RPBE on r2SCAN+rVV10 geometries run on Pt(111)/wz-AlN(0001)/Pt(111) heterostructure under short-circuit conditions, 8 cation planes thick, fcc Pt strained to fit the film, abrupt single-domain model, with 1 N added for each outermost cation at its top interface, polarized toward the top interface (remark: not checked against measurements; an electrode reconstructed; an electrode reconstructed in the reference capacitor) finished: Φn(top interface) − Φn(stoichiometric top interface) = -1.11 eV
PBEsol ΔSCF on r2SCAN+rVV10 geometries run on clean Ir(111), C atom (bonded to H and 2 C, and to Ir of the surface; C-C 1.48 to 1.52 Å, C-surface Ir 2.12 Å; one of 3 alike) of intact adsorbed CpH, coverage 0.98 × 10¹⁴ cm⁻² (remark: not checked against measurements) finished: core-level C 1s binding-energy shift (relative to C bonded to H and 2 C in gaseous CpH, a mean over 3 such atoms, after adding the adsorbate-free surface's work function) = -0.81 eV
HSE06 (relaxed in HSE06) run on O-site F dopant in amorphous InGaZnO (In/Ga/Zn = 2/1/3), relative to half a molecule each of F2 and O2, electron chemical potential at the CBM, O site with original nearest neighbours Zn at 1.88, 1.92 Å and In at 2.04 Å (remark: a learned potential made the glass; not checked against measurements; one site in one model; includes a lasting rearrangement of the glass) finished: energy required to form the defect in charge state +1 = -1.14 eV
r2SCAN+rVV10 on rescaled rev-vdW-DF2 geometries run on interstitial carbon impurity just beneath the (100) face of molybdenum, 1.3 C/nm², most stable site at depth ≤ 2.15 Å (remark: the same calculation in rev-vdW-DF2 missed its lab check on pure metals) finished: absorption energy E_abs (C from gaseous CH4 minus 2 H2, negative values exothermic) = 1.76 eV, energy referenced to carbon adsorbed on the surface = 1.86 eV
optB86b-vdW on r2SCAN geometries run on hafnium carbide (HfC) (space group Fm-3m), palladium in an interstitial position (remark: not checked against measurements; it pushes an atom of C off its site) finished: E_sol(Pd) vs. bulk Pd = 6.94 eV
r2SCAN+rVV10 on r2SCAN geometries run on Ru (space group P63/mmc), cleavage through a sheet of V on Ru sites in the (0001) plane, 3.95 V per nm² or 1 per 4 primitive cells of the plane, neutral cell, cut between atomic planes 2.13 Å apart (remark: not checked against measurements; r2SCAN probably overstates the clean faces' magnetism) finished: relaxed W_sep (total for the two surfaces) = 6.56 J/m2
r2SCAN+rVV10 run on normal Si-Si bond in the near-interface region of SiO2 on (001)-oriented Si (model 3), 1.6 Å into the Si from interface 1, total charge 0, reaction: Si-Si + H2S → Si-SH + H-Si (remark: one path at one site in one model; an end point may not be fully relaxed; the products have a lower arrangement; not checked against measurements) finished: ΔEFS vs. neutral site + H2S(g) = 1.48 eV
HSE06 (partly with r2SCAN force constants) + T-matrix and Boltzmann transport run on ZnInGaO4 (space group R3m), Ge on Zn's site, ordered model, charge +2, no free-carrier scattering, 1e20 defects/cm³ (remark: the same calculation in r2SCAN missed its lab check on dopants that give free carriers; the defect's scattering is probably a little low; the real, disordered material conducts heat much less well) finished: mean phonon relaxation rate due to defect scattering at 0.5 THz = 0.024 ns⁻¹, mean phonon relaxation rate due to defect scattering at 1 THz = 0.58 ns⁻¹
r2SCAN+rVV10 run on amorphous WO3, reaction W-O + NH3 → W-NH2 + H-O of one molecule with one W-O bond, at one 1.94 Å bond picked for a low transition state, with the attacked W bonded to 5 O, and the leaving O to 2 W at an angle of 105° to the bond, with the molecule beside it, before it reacts (remark: a learned potential made the glass; other bonds change too; its cells are open ones, with large voids) finished: atoms-in-molecules (AIM) charge on the W undergoing attack = 3.05 e, q_Bader(leaving O) = -1.05 e, q_Bader(N of the molecule) = -1.27 e, q_Bader(transferred H) = 0.52 e
r2SCAN meta-GGA run on ferroelectric LiTaO3 (space group R3c), Bi on Ta's site finished: Q_Bader(Bi), q = 0 = 2.69 e, Q_Bader(Bi), q = -2 = 2.05 e
r2SCAN meta-GGA run on an O vacancy near the interface of amorphous SiO2 on β-Ga2O3(-201), 5.8 Å into the amorphous SiO2 from interface 2, at a site bonded to 2 Si (remark: one site in one model; not converged with the cell's size; the same calculation in HSE06 missed its lab check) finished: effective correlation energy U_eff at charge state +1 = -1.58 eV
r2SCAN meta-GGA run on sp²-bonded a-BN with one extra Mo atom, q = +1, ensemble mean over amorphous models, lowest-energy site in each (remark: the glass is a bond-switching model) finished: Mo Bader charge = 1.29 e, M_tot = 1.7 μB